{"compound": "initially bare NiAl(110), after adsorbing 8.7 Cl per nm²", "system": "removal of one surface atom as Ni(g), 0.92 nm² cell", "method": "r2SCAN+rVV10", "remark": "not checked against measurements; an upper bound", "energy cost of removal at the easiest site found, with any ligands abstracted from the surface [eV]": 5.23}
{"compound": "initially clean bixbyite In2O3(111) with 10.1 adsorbed H atoms per nm²", "system": "removal of one surface atom as H2O(g), A = 1.78 nm² per surface cell", "method": "HSE06//r2SCAN+rVV10", "remark": "not checked against measurements; a rebuilt layer, which a real surface needn't reach; an upper bound; electrons probably enter the slab's conduction band, so it's sensitive to the cell and method", "energy cost of removal at the easiest site found, with any ligands abstracted from the surface [eV]": 0.31}
{"compound": "initially bare RuAl(110), after adsorbing 12.0 F per nm²", "system": "removal of one surface atom as AlF3(g), 1.00 nm² cell", "method": "r2SCAN+rVV10", "remark": "not checked against measurements; a rebuilt layer, which a real surface needn't reach; an upper bound; r2SCAN+rVV10's magnetism here may be an artefact", "energy cost of removal at the easiest site found, with any ligands abstracted from the surface [eV]": 3.64}
{"compound": "amorphous InGaZnO4 with 3.4 oxygen atoms per nm² of its clean surface exchanged for fluorine at 2 F per O", "system": "removal of one surface atom as GaF3(g), A = 1.16 nm² per surface cell", "method": "rev-vdW-DF2//r2SCAN+rVV10", "remark": "not checked against measurements; a rebuilt layer, which a real surface needn't reach; an upper bound; one patch of a glass that a learned potential made", "energy cost of removal at the easiest site found, with any ligands abstracted from the surface [eV]": 4.36}
{"compound": "I-covered Al(111) at a coverage of 10.9 I atoms/nm², starting from the clean surface", "system": "removal of one surface atom as AlI3(g), A = 0.83 nm² per surface cell", "method": "rev-vdW-DF2//r2SCAN+rVV10", "remark": "not checked against measurements; a rebuilt layer, which a real surface needn't reach; an upper bound", "energy cost of removal at the easiest site found, with any ligands abstracted from the surface [eV]": 0.62}
{"compound": "F-covered Mo(110) at a coverage of 14.3 F atoms/nm², starting from the clean surface", "system": "removal of one surface atom as MoF4(g), A = 0.84 nm² per surface cell", "method": "rev-vdW-DF2//r2SCAN+rVV10", "remark": "not checked against measurements; an upper bound", "energy cost of removal at the easiest site found, with any ligands abstracted from the surface [eV]": 5.82}
{"compound": "Si0.5Ge0.5(100)-(2×1), with one H on each dimer atom, after replacing 6.5 H per nm² by Cl", "system": "removal of one surface atom as SiCl(g), 1.23 nm² cell", "method": "HSE06//r2SCAN+rVV10", "remark": "not checked against measurements; an upper bound; one random arrangement of the alloy", "energy cost of removal at the easiest site found, with any ligands abstracted from the surface [eV]": 5.25}
{"compound": "partially Cl-substituted Si(110):H (one H per top Si atom, 4.8 H nm⁻² exchanged for Cl)", "system": "removal of one surface atom as SiCl4(g), A = 1.25 nm² per surface cell", "method": "HSE06//r2SCAN+rVV10", "remark": "not checked against measurements; an upper bound", "energy cost of removal at the easiest site found, with any ligands abstracted from the surface [eV]": 5.10}
{"compound": "previously adsorbate-free (10-10) face of AlN loaded with 4.3 HBr per square nanometer", "system": "removal of one surface atom as NH3(g), A = 0.93 nm² per surface cell", "method": "r2SCAN+rVV10", "remark": "not checked against measurements; an upper bound", "energy cost of removal at the easiest site found, with any ligands abstracted from the surface [eV]": 6.14}
{"compound": "hydroxyl-terminated alpha-Al2O3 (0001) (15.3 bridging OH per nm²) at a HF coverage of 4.4 per nm²", "system": "removal of one surface atom as AlF3(g), A = 1.37 nm² per surface cell", "method": "HSE06//r2SCAN+rVV10", "remark": "not checked against measurements; a rebuilt layer, which a real surface needn't reach; an upper bound", "energy cost of removal at the easiest site found, with any ligands abstracted from the surface [eV]": 3.74}
{"compound": "clean TiN(100) surface after uptake of 5.6 O atoms/nm²", "system": "removal of one surface atom as NO(g), A = 0.71 nm² per surface cell", "method": "rev-vdW-DF2//r2SCAN+rVV10", "remark": "not checked against measurements; a rebuilt layer, which a real surface needn't reach; an upper bound", "energy cost of removal at the easiest site found, with any ligands abstracted from the surface [eV]": 5.56}
{"compound": "F-terminated α-cristobalite SiO2(101) surface (4.9 F/nm²) after replacement of 2.5 O atoms per nm² with 2 F each", "system": "removal of one surface atom as SiF4(g), A = 1.63 nm² per surface cell", "method": "HSE06//r2SCAN+rVV10", "remark": "not checked against measurements; an upper bound", "energy cost of removal at the easiest site found, with any ligands abstracted from the surface [eV]": 5.82}
{"compound": "initially bare rutile TiO2(110), after adsorbing 5.2 HBr per nm²", "system": "removal of one surface atom as TiBr4(g), 1.15 nm² cell", "method": "rev-vdW-DF2//r2SCAN+rVV10", "remark": "not checked against measurements; an upper bound; sensitive to the slab's thickness", "energy cost of removal at the easiest site found, with any ligands abstracted from the surface [eV]": 2.21}
{"compound": "initially clean Ge(100)-p(2×2) with buckled dimers after adsorption of 6.3 HBr molecules per nm²", "system": "removal of one surface atom as GeBr2(g), A = 1.28 nm² per surface cell", "method": "rev-vdW-DF2//r2SCAN+rVV10", "remark": "not checked against measurements; a rebuilt layer, which a real surface needn't reach; an upper bound", "energy cost of removal at the easiest site found, with any ligands abstracted from the surface [eV]": 1.34}
{"compound": "initially bare β-Si3N4(10-10), after adsorbing 9.1 Cl per nm²", "system": "removal of one surface atom as SiCl4(g), 1.32 nm² cell", "method": "HSE06//r2SCAN+rVV10", "remark": "not checked against measurements; a rebuilt layer, which a real surface needn't reach; an upper bound", "energy cost of removal at the easiest site found, with any ligands abstracted from the surface [eV]": 3.81}
{"compound": "H-covered Ni(100) at a coverage of 25.0 H atoms/nm², starting from the clean surface", "system": "removal of one surface atom as Ni(g), A = 0.96 nm² per surface cell", "method": "RPBE//r2SCAN+rVV10", "remark": "not checked against measurements; a rebuilt layer, which a real surface needn't reach; an upper bound; its electronic state is in doubt", "energy cost of removal at the easiest site found, with any ligands abstracted from the surface [eV]": 4.57}